| Formula | Symmetry | Method | Hole mass (harmonic mean over directions) [m_e] | Highest zone-centre vibration of the computed cell [cm⁻¹] |
|---|---|---|---|---|
| AuAlS2 | #122 | DFT (r2SCAN) | 0.765 | 445.3 |